Computed values

GeSn2N4 in P21/m, -1% uniaxial strain along [001] by DFT-PBEsol -> mean electron effective mass 0.13 m_e
CuNi3 in I4/mmm, at 6 GPa by DFT-PBEsol -> net magnetic moment 0.4 μB/atom
KNa3Mn4F12 in Pm by PBE+U -> largest spin moment on one atom 4.660 μB
Pb2NbSnO6 in P4mm by MACE-MPA-0 (machine-learned potential) (remark: doubtful: it relaxed to a cell whose proportions differ from the given one's by over 8%) -> volume 16 Å³/atom
rock-salt MgS in Fm-3m, +2% biaxial strain in the (001) plane, other dimensions held by B3LYP -> calculated band gap 4.0 eV
CdZn4S5 in R3m by DFT-PBEsol -> lattice constant a 3.843 Å, lattice constant c 47.56 Å, density 4.377 g/cm³, mean distance to the nearest neighbour 2.335 Å, shortest distance from Cd to its first shell of neighbours 2.468 Å, longest distance from Cd to its first shell of neighbours 2.508 Å
Rb2ScAgCl6 in P4/mmm, +3% uniaxial strain along [110], other dimensions held by DFT-PBEsol -> hole mass (harmonic mean over directions) 0.826 m_e, energy relative to the unstrained cell 2.465 meV/atom, uniaxial stress, positive in tension 1.031 GPa
K3S2O in P3, +1.6% biaxial strain in the (0001) plane by DFT-PBE -> mean electron effective mass 0.47 m_e
cubic PbTiO3 in Pm-3m by RPBE (remark: without LO-TO splitting) -> highest zone-center phonon frequency 454 cm-1; vs experimental value: PbTiO3 (tetragonal, P4mm): highest zone-centre phonon = 794 cm⁻¹ (single crystal, A1(LO3) mode, Raman)
Pb3HgS3Se in Pm by DFT-PBEsol -> formation energy -0.3 eV/atom
Si3CSn2 in P3m1, +1.5% biaxial strain in the (0001) plane by SCAN -> volume 21 Å³/atom
Li3SrScTe4 in P-43m by SevenNet-0+D3(BJ) (machine-learned potential) -> longitudinal speed of sound in a polycrystal 3.146 km/s, transverse speed of sound in a polycrystal 1.316 km/s, elastic Debye temperature 138.4 K